{"compound": "2H-SiGe (11-20)", "system": "hydrogen-terminated film, 11.9 Å thick", "method": "GGA-PBEsol", "electron affinity [eV]": 3.39}
{"compound": "NiAl4 intermetallic", "space_group": "R-3m, rhombohedral", "system": "neutral vacancy on the Al sublattice (V_Al) (3-fold site), supercell of 35 atoms", "method": "GGA-PBE", "mean outward shift of the defect site's first shell of neighbours [Å]": 0.037, "largest shift of a host atom [Å]": 0.053}
{"compound": "ruthenium cobalt silicide RuCoSi2", "system": "slab cut parallel to the (001) plane, ≈9 Å thick, Ru → Ni substitution at the outermost Ru sites", "method": "GGA-PBEsol", "density of states within about 0.2 eV of the Fermi level [states/eV per atom]": 0.688}
{"compound": "TaNbP2", "space_group": "Cm", "method": "r²SCAN", "lattice constant a [Å]": 11.90, "lattice constant b [Å]": 3.326, "lattice constant c [Å]": 10.01, "density [g/cm³]": 8.800, "mean distance to the nearest neighbour [Å]": 2.531, "β of the conventional cell [°]": 106.2}
{"compound": "delafossite copper indium oxide (11-20)", "space_group": "R-3m, rhombohedral", "system": "5.0 Å thick", "method": "GGA-PBE", "electron affinity [eV]": 4.34}
{"compound": "ZrTiS2Se2", "space_group": "P3m1, trigonal", "system": "-3% biaxial strain in the (0001) plane", "method": "DFT-LDA", "theoretical gap between filled and empty levels [eV]": 0.000}
{"compound": "In2TeS2", "space_group": "Imm2", "method": "DFT-LDA", "formation energy [eV per atom]": -0.47}
{"compound": "BaSr intermetallic", "space_group": "Cmmm, orthorhombic", "system": "(010) facet, 13.4 Å thick", "method": "GGA-PBEsol", "work function [eV]": 2.60}
{"compound": "B2 YRh (110)", "system": "9.6 Å thick", "method": "MACE-MPA-0 (machine-learned potential)", "surface energy [J/m²]": 1.11}
{"compound": "GeBi2Te4", "space_group": "R-3m", "system": "sheet, 2 layers", "method": "r2SCAN+rVV10", "hole mass (harmonic mean over directions) [m_e]": 0.268}
{"compound": "SiGeC2O8", "space_group": "P1, triclinic", "method": "rev-vdW-DF2", "remark": "doubtful", "hole mass (harmonic mean over directions) [m_e]": 4.629}
{"compound": "cesium potassium lead bromide CsKPb2Br6", "space_group": "Amm2, orthorhombic", "method": "GGA-PBE", "remark": "doubtful: it includes the strain energy of another functional's geometry", "formation energy [eV per atom]": -1.37}
{"compound": "Sn3SiGe5C9", "space_group": "P31m", "method": "DFT-LDA", "energy of mixing from SnSi2C3 and SnGe2C3 in the P3m1 structure [meV/atom]": -0.725}
{"compound": "copper aluminum telluride", "space_group": "R-3m, rhombohedral", "system": "neutral Cu antisite on the Al site (Cu_Al), vs. pure elements, 28 atoms/cell", "method": "GGA-PBEsol", "formation energy [eV]": 0.86}
{"compound": "elemental bismuth", "system": "slab cut parallel to the (11-20) plane, ≈9 Å thick, Bi → In substitution at the outermost Bi sites", "method": "GGA-PBEsol", "mean distance to the nearest neighbour [Å]": 3.080, "height between the outermost atoms [Å]": 6.446, "distance from a replaced site to the nearest atom of the rest of the film [Å]": 3.127}
{"compound": "SnSi3O8", "space_group": "C2", "method": "r²SCAN", "remark": "doubtful", "hole mass (harmonic mean over directions) [m_e]": 4.031}